Simulation summary

Calculations on a Si dopant on an Al site in Ti₂AlN MAX phase (12.5% Si) with HISS yield a density of states within about 0.4 eV of the Fermi level of 0.317 states/eV per atom.
With BEEF-vdW, we obtain for a Fe dopant on a Ru site in ruthenium boride Ru₂B₃ (space group P6₃/mmc) (1 in 16) a density of states within about 0.4 eV of the Fermi level of 0.248 states/eV per atom.
Calculations on a Mo dopant on a Si site in TaSi₂ (tantalum disilicide) (space group P3₁12) (1 in 18) with r²SCAN+SOC yield a density of states within about 0.4 eV of the Fermi level of 0.329 states/eV per atom.
Calculations on the neutral Pt vacancy (site 4 of 4) in intermetallic Sc₂Pt₉Zn (space group P4/mmm) (24-atom cell) with PBEsol yield a density of states within about 0.4 eV of the Fermi level of 0.658 states/eV per atom.
With r²SCAN+rVV10, we obtain for intermetallic ScMo₃Fe₈ (space group P3m1) (remark: doubtful) a density of states within about 0.4 eV of the Fermi level of 0.827 states/eV per atom, a spin polarisation near the Fermi level of 11.97 % and a largest spin moment on one atom of 2.730 μB.
With LDA, we obtain for intermetallic WMn₂ (space group P6₃/mmc) a density of states within about 0.4 eV of the Fermi level of 1.278 states/eV per atom.
With HSE06, we obtain for a Li dopant on an Ag site in intermetallic Ti₂Ag (space group I4/mmm) (1 in 9) a density of states within about 0.4 eV of the Fermi level of 0.466 states/eV per atom.
Calculations on intermetallic FeCo₉ (space group P-6m2) with r2SCAN yield a density of states within about 0.4 eV of the Fermi level of 0.787 states/eV per atom, a spin polarisation near the Fermi level of -67.96 % and a largest spin moment on one atom of 2.845 μB.
Calculations on an Al dopant on a Ge site in Ni₇GeSb₂P₂ (space group I4/mmm) (1 in 4) with rev-vdW-DF2 yield a density of states within about 0.4 eV of the Fermi level of 0.419 states/eV per atom.
With LDA, we obtain for an Y dopant on a Ca site in intermetallic Ca₂Pd₃Zn (space group R-3m) (1 in 8) a density of states within about 0.4 eV of the Fermi level of 0.367 states/eV per atom.
With r²SCAN+SOC, we obtain for a Sb dopant on a Ti site in Ti₂C (dititanium carbide) (space group I4₁/amd) (1 in 16) a density of states within about 0.4 eV of the Fermi level of 0.555 states/eV per atom.
With HSE06, we obtain for the neutral Mn vacancy (site 1 of 2) in intermetallic NbMn₂ (space group P6₃/mmc) (36-atom cell) a density of states within about 0.4 eV of the Fermi level of 0.819 states/eV per atom.
Calculations on Mg3Lu3Ir2Au (space group P-62m) with r²SCAN-L yield a density of states within about 0.4 eV of the Fermi level of 0.556 states/eV per atom.
Calculations on a Zn dopant on an Al site in CsCl-type cobalt aluminide (1 in 16) with r2SCAN yield a density of states within about 0.4 eV of the Fermi level of 0.380 states/eV per atom.
Calculations on Fe substituting for Au in AuAl (space group Pnma) (6.25% Fe) with r2SCAN yield a density of states within about 0.4 eV of the Fermi level of 0.237 states/eV per atom, a spin polarisation near the Fermi level of -7.72 % and a largest spin moment on one atom of 2.080 μB.
Calculations on Ba8Pt2Pd3 (space group C2/m) with optB88-vdW yield a density of states within about 0.4 eV of the Fermi level of 0.513 states/eV per atom.
Calculations on a Hf dopant on a Ta site in intermetallic TaPd₂ (space group Immm) (1 in 9) with HISS yield a density of states within about 0.4 eV of the Fermi level of 0.440 states/eV per atom.
With r2SCAN, we obtain for the scandium indium nitride Sc₄InN₃ (space group P6₃/mmc) a density of states within about 0.4 eV of the Fermi level of 0.247 states/eV per atom.
Calculations on an Au dopant on a Ru site (8-fold site) in intermetallic NbRu₂RhAl₂ (space group P4mm) (1 in 8) with HSE06 yield a density of states within about 0.4 eV of the Fermi level of 0.328 states/eV per atom.
With r2SCAN, we obtain for neutral Al on the La site in lanthanum platinum aluminum silicide LaPtAlSi₂ (space group I4mm) (45-atom cell) a density of states within about 0.4 eV of the Fermi level of 0.334 states/eV per atom.
Calculations on the neutral Al vacancy (next to 3 Cu and 3 Pt) in intermetallic Pt₂NiCuAl₆ (space group P3m1) (30-atom cell) with HSE06 yield a density of states within about 0.4 eV of the Fermi level of 0.193 states/eV per atom.
With LDA, we obtain for Sc5Sn3 (space group P63/mcm) a density of states within about 0.4 eV of the Fermi level of 0.804 states/eV per atom.
Calculations on the niobium palladium silicide NbPdSi (space group Pnma) with r²SCAN+rVV10 yield a density of states within about 0.4 eV of the Fermi level of 0.527 states/eV per atom.
Calculations on an Au dopant on a Pd site (next to 5 Al and 7 Pd) in intermetallic Pd₅Al₃ (space group Pbam) (1 in 20) with rMS-RPBEl yield a density of states within about 0.4 eV of the Fermi level of 0.340 states/eV per atom.
With r²SCAN+rVV10, we obtain for LaMn₂BSi₂ (space group P4/mmm) a density of states within about 0.4 eV of the Fermi level of 0.363 states/eV per atom, a spin polarisation near the Fermi level of -17.01 % and a largest spin moment on one atom of 2.799 μB.
With BLYP, we obtain for neutral Ag on the Cu site (site 3 of 3) in intermetallic AgCu₇ (space group Cmmm) (32-atom cell) a density of states within about 0.4 eV of the Fermi level of 0.273 states/eV per atom.
Calculations on neutral Mg on the Pd site in intermetallic Mg₂Sc₂Pd (space group I4/mmm) (25-atom cell) with PBEsol (remark: doubtful: the average over energy may be far from the value at the Fermi level itself, and can even change the other way) yield a density of states within about 0.4 eV of the Fermi level of 0.851 states/eV per atom.
Calculations on a Fe dopant on a Si site in A15 trichromium silicide (25% Fe) with HISS yield a density of states within about 0.4 eV of the Fermi level of 0.349 states/eV per atom, a spin polarisation near the Fermi level of 12.27 %, a net spin moment of the cell of 6.384 μB and a largest spin moment on one atom of 3.160 μB.
With r2SCAN, we obtain for Se substituting for S (3-fold site) in SrMo6S8 (space group R-3) (1 in 16) a density of states within about 0.4 eV of the Fermi level of 0.480 states/eV per atom.
With PBEsol, we obtain for substitutional Li (14-fold site) in ω-titanium (5.56% Li) a density of states within about 0.4 eV of the Fermi level of 1.123 states/eV per atom.
With HSE06, we obtain for Gd substituting for Y in LaYP2 (space group P4/mmm) (1 in 8) a density of states within about 0.4 eV of the Fermi level of 0.056 states/eV per atom, a spin polarisation near the Fermi level of 3.33 %, a net spin moment of the cell of 7.001 μB and a largest spin moment on one atom of 7.067 μB.
Calculations on a Br dopant on a Te site (site 8 of 8) in titanium hafnium niobium telluride TiHf₂NbTe₈ (space group P1) (1 in 16) with SCAN+rVV10 yield a density of states within about 0.4 eV of the Fermi level of 0.465 states/eV per atom.